* TiY on amorphous Al2O3: r²SCAN with HSE06 band edges (remark: a learned potential made the glass; doubtful) ΦBp 4.94 eV
* GaAs/Zn0.6875Mg0.3125S0.3125Se0.6875 heterojunction grown on GaAs(110): HSE06 + SOC (remark: this method failed a lab check: barrier for electrons) electron barrier from the first layer into the second layer 0.126 eV
* Pt3Sn(111)/SrHfO3(001) interface: r²SCAN+rVV10 (remark: this method failed a lab check: a work of adhesion's change between two substrates) ideal work of separation 1.23 J/m^2, work of adhesion (capped at twice the metal surface energy) 1.23 J/m^2, contact angle (CA) 106 deg
* Mo3P on CdTe(001): DFT-r2SCAN interfacial energy 1.01 J/m^2
* Si2CN4(100) on Nb(100): r²SCAN+rVV10 (remark: an idealized interface; this method failed its lab check) inverse interfacial capacitance density in the optical limit -3.1 m²/F, EOT increase with ions held fixed -1.1 angstrom
* ZrIr3 on β-Ga2O3(100): r²SCAN with HSE06 band edges (remark: this method failed its lab check) ΦBn 0.30 eV, ΦBp 3.89 eV
* BaCeO3(010) on ZnAl2Te4(100): r²SCAN+rVV10 ideal work of separation 0.25 J/m^2, shortest distance across the interface 3.03 angstrom, interface dipole barrier -0.31 eV
* hexagonal C(0001)/RbF(100) interface: r²SCAN+rVV10 with HSE06 band edges (remark: this method failed a lab check: a barrier's change between two metals on one substrate) ΦBn 4.57 eV, ΦBp 3.17 eV
* HfSiO4(101) on single-layer WS2: r²SCAN+rVV10 (remark: this method missed its lab check) optical dielectric constant of the film along the surface normal 3.77
* HfSi on c-BN(110): r²SCAN with HSE06 band edges (remark: this method failed its lab check) ΦBn 3.54 eV, ΦBp 2.24 eV
* Zn3P2(101)/AlGaN2(010) [wurtzite (10-10)] junction: r²SCAN+rVV10 with HSE06 band edges hole barrier from the film into the substrate 2.41 eV, electron barrier from the substrate into the film -0.80 eV
* Bi0.5La0.5ScO3/BaGe0.75Ti0.25O3 heterojunction grown on BaGe0.75Ti0.25O3(001): a dielectric-dependent hybrid + SOC hole barrier from the first layer into the second layer 1.121 eV, calculated band gap of the first layer 3.770 eV, calculated band gap of the second layer 3.231 eV